Computed values

Task: estimate the a dielectric-dependent hybrid + SOC result for the interface of β-Ga1.75Al0.25O3 with β-Ga1.25Al0.75O3, strained to β-Ga1.25Al0.75O3 (010).
Answer: conduction band offset ΔE<sub>c</sub> (positive if lower in β-Ga1.75Al0.25O3) 0.556 eV, calculated band gap E<sub>g</sub> of β-Ga1.75Al0.25O3 5.424 eV and calculated band gap E<sub>g</sub> of β-Ga1.25Al0.75O3 5.973 eV

Q: What does r²SCAN+rVV10 give for F-43m CdSe(110) on F-43m AlSb(110) (remark: this method missed its lab check)?
A: The conduction band offset ΔE<sub>c</sub> (positive if lower in AlSb) is -1.43 eV.